DFT results

Formula, System, Theory, Remark, Ground-state O partial charge from intrinsic atomic orbitals [e]
SiO2/Si(001), O atom (bonded to 2 Si at 1.62 to 1.63 Å with an angle of 148°; 2.0 Å from the defect's centre; 0.7 Å into the Si from the interface) at a Si dangling bond (backed by two Si and one O) with added F (charge 0; 0.7 Å into the Si from the interface) in a stack, HSE06, one small model of the interface, -0.89